DFT results

A Zn atom (bonded to 5 O; 3.47 Å from the defect) at interstitial H (charge -1; as H on metal; nearest metals Zn at 1.6 Å, Zn at 1.7 Å, In at 2.3 Å, Ga at 3.3 Å and Zn at 3.5 Å) in low-density amorphous InGaZnO4 (5.53 g/cm³) was studied in LAK on r²SCAN geometries (remark: such values missed their lab check; a learned potential made the glass; usually not the lowest form at this charge), where its C_Q(⁶⁷Zn) equals -28.0 MHz.